crystal & symmetry & system & theory & D(E) averaged from about 0.4 eV below to about 0.4 eV above E$_F$ [states/eV per atom] \\
\hline
V$_3$Mo$_3$Al$_2$C$_4$ & No. 164 & on the lattice of Ta3Mo3Al2C4 & r2SCAN & 0.728 \\